Calculated properties

Ge₃SSeTe (space group Imm2, No. 44) / AM05 (remark: doubtful: it includes the strain energy of another functional's geometry) / heat of formation -0.13 eV atom⁻¹
RbInAsH (space group P6₃mc, No. 186) / HSE06 / heat of formation -0.40 eV atom⁻¹
Ir₃Si₂ (space group P-3m1, No. 164) / PET-OMat-S (machine-learned potential) / heat of formation -0.62 eV atom⁻¹
PtSn4-type IrSn₄ / mBEEF / heat of formation -0.20 eV atom⁻¹